crystal & system & functional & remark & infrared intensity I$_⊥$ (per cell, field perpendicular to the surface plane) [km/mol] \\
\hline
amorphous InGaZnO$_4$ with 6.9 OH/nm² & band of the antisymmetric Zn-O stretch of O bonded to Al and two Zn (mixed with the skeletal bend at Al bonded to two Cl and two O; one mode per cell) at the reacting site before the step O-AlCl2* + H2O → O-AlCl(OH)* + HCl (earlier: AlCl3 monomer binds at O-H and loses Cl as HCl), slab model with a cell area of 1.2 nm² & r2SCAN+rVV10 & not checked against measurements; one small patch, and a learned potential made the glass & 0.4 \\